- ordered Al₀.₈Ga₀.₂P₀.₆As₀.₄ (Cm): SevenNet-l3i5 (machine-learned potential) formation enthalpy -0.55 eV/atom
- InAl2As3 (Pmn21), (100) surface, 6.2 Å film: rev-vdW-DF2 ionization potential 5.26 eV
- orthorhombic SrCuO₂, lanthanum substituting for strontium, 1 of 8 replaced: PBEsol density of states N(E) averaged over approximately E_F ± 0.4 eV 0.220 states/eV per atom
- Ca₅AuZn₄ (P4/mmm): r²SCAN+SOC density of states N(E) averaged over approximately E_F ± 0.4 eV 0.612 states/eV per atom
- Cd₃Zn₄Se₇ (R3), neutral selenium vacancy defect (next to 2 Cd and 2 Zn), 28-atom supercell: HSE06 calculated largest gap near E_F 2.027 eV, calculated HOMO-LUMO gap 2.027 eV
- LaYAgCu (F4̄3m), (110) slab, 5.1 Å thick: PET-OMAD-S (machine-learned potential) E_surf 0.78 J/m^2
- Mg2HgZnSe2S2 (C2): HSEsol calculated electronic band gap 2.39 eV
- FeAl3Si2 (Pbcn), Co substituting for Fe, 1 in 4: r2SCAN density of states N(E) averaged over approximately E_F ± 0.4 eV 0.228 states/eV per atom
- TiNb₂Pt (P4₂/mmc), tungsten substituting for titanium, 1 of 8 replaced: r2SCAN lattice parameter a 5.126 Å, lattice parameter c 5.122 Å, average of the 14 shortest interatomic distances from the doping site 2.969 Å, relative variation of the volume per atom -0.149 %
- BaSrAgBi (F4̄3m), (110) slab, 11.5 Å thick: HSEsol conduction band minimum below the vacuum level 2.73 eV
- Sn₂GeSe₃ (P3m1), neutral germanium vacancy defect, 24-atom cell, chemical potentials of the pure elements: r2SCAN (remark: doubtful: it includes the strain energy of another functional's geometry) E_form -0.27 eV
- MnSnIn₄S₈ (R3m), neutral sulfur vacancy defect (next to 4 In), 28-atom supercell: HSE06 (remark: not the ground state; doubtful: the cells may be in different spin or electronic states, so their differences needn't come from the stated change) density of states N(E) averaged over approximately E_F ± 0.4 eV 0.177 states/eV per atom, spin polarization ratio near the Fermi energy -36.22 %, net magnetic moment of the simulation cell (spin only) 3.967 μB, max. atomic spin moment m_s 2.449 μB